Simulation summary

When MnSe(10-10) (No. 186) (3.6 Å thin film) is calculated with r2SCAN (remark: not the ground state), the EA is 3.5 eV.
We ran r2SCAN on the (100) surface of CdHg2Zn2Se5 (Imm2) (4.2 Å film) and found that its EA is 3.8 eV.
We ran LDA on KSnF3(10-11) (No. 148) (16.0 Å thin film) and found that its EA is 1.5 eV.
We ran r²SCAN+rVV10 on Mg4NiO5(100) (No. 12) (17.1 Å thin film) and found that its EA is 4.3 eV.
We ran HSE06 on Sr3Bi2(11-20) (No. 164) (8.4 Å thin film) and found that its EA is 3.1 eV.
We ran SOGGA on AgInGeO4(100) (No. 82) (10.8 Å thin film) and found that its EA is 6.1 eV.
We ran SCAN+rVV10 on TlAlPo2(100) (No. 140) (8.6 Å thin film) and found that its EA is 4.7 eV.
We ran r²SCAN+rVV10 on HgZn3STe3(010) (No. 38) (17.0 Å thin film) and found that its EA is 4.9 eV.
When a two-dimensional structure of In2Po5 is calculated with HISS, the EA is 3.6 eV.
When the (001) surface of AlSiP3 (Pnma) (6.1 Å film) is calculated with r²SCAN+D3(BJ), the EA is 3.9 eV.
When a sheet of Ag2TeCl6 (R-3) (2 layers) is calculated with MGGAC, the EA is 4.4 eV.
We ran HSE12s on YbBr2(001) (No. 60) (10.8 Å thin film) and found that its EA is 2.7 eV.
We ran PBEsol on the (010) surface of SrPb4Se5 (Immm) (9.2 Å film) and found that its EA is 3.5 eV.
When the (100) surface of Cd5Se4Te (I-4) (19.5 Å film) is calculated with r2SCAN, the EA is 4.8 eV.
We ran mTASK on Mg3BN3(110) (No. 123) (4.4 Å thin film) and found that its EA is 0.7 eV.
When CdAs2(110) (No. 33) (9.9 Å thin film) is calculated with HISS, the EA is 3.3 eV.